formula, symmetry, case, theory, remark, result
BaCuSiGe2, I4mm, -, r²SCAN, -, "DOS within ~0.2 eV of EF 0.183 states/eV per atom; free-carrier plasma energy averaged over all directions 5.065 eV; ωp (basal plane) 5.993 eV; ρ0λ averaged over transport directions 21.08 10⁻¹⁶ Ω m²; bulk resistivity × MFP, basal plane 15.65 10⁻¹⁶ Ω m²"
PdSe, P42/mmc, -, GGA-PBEsol, -, DOS within ~0.2 eV of EF 0.365 states/eV per atom; average vF 2.408 10⁵ m/s
Pt₂InSn, #123, -, r²SCAN, -, DOS within ~0.2 eV of EF 0.306 states/eV per atom; average vF 9.200 10⁵ m/s; free-carrier plasma energy averaged over all directions 6.889 eV; ωp (basal plane) 6.842 eV; ωp ∥ c 6.983 eV; ρ0λ averaged over transport directions 10.83 10⁻¹⁶ Ω m²
Ru₂IrSi₃, #123, -, LDA, -, DOS within ~0.2 eV of EF 0.508 states/eV per atom
WCuAl₄, #139, -, r²SCAN, -, "DOS within ~0.2 eV of EF 0.136 states/eV per atom; free-carrier plasma energy averaged over all directions 4.524 eV; ωp (basal plane) 4.301 eV; ωp ∥ c 4.940 eV; ρ0λ averaged over transport directions 24.32 10⁻¹⁶ Ω m²; bulk resistivity × MFP, basal plane 28.91 10⁻¹⁶ Ω m²"
Rh₅Ir, #123, -, rSCAN, -, DOS within ~0.2 eV of EF 1.182 states/eV per atom
LaCu₂B₂C, #139, at the lattice parameters of LaIr₂B₂C, HSE, -, DOS within ~0.2 eV of EF 0.341 states/eV per atom
FeInAl2, I4/mmm, -, PBEsol+SOC, -, DOS within ~0.2 eV of EF 0.669 states/eV per atom; maximum site-projected spin moment 0.445 μB; largest orbital moment magnitude on any atom 0.017 μB
HfNiBi, F-43m, -3% biaxial strain in the (110) plane, r²SCAN, -, DOS within ~0.2 eV of EF 0.534 states/eV per atom; average vF 5.038 10⁵ m/s; strain-induced change in total energy 19.07 meV atom⁻¹; average in-plane stress (tensile positive) -5.487 GPa
MoAl₃, #123, -, GGA-PBEsol, doubtful, DOS within ~0.2 eV of EF 0.596 states/eV per atom; average vF 5.006 10⁵ m/s
MgYAl, #194, -, HSEsol+SOC, -, DOS within ~0.2 eV of EF 0.434 states/eV per atom
TiSi, #194, -, HSE, -, DOS within ~0.2 eV of EF 0.411 states/eV per atom; average vF 6.673 10⁵ m/s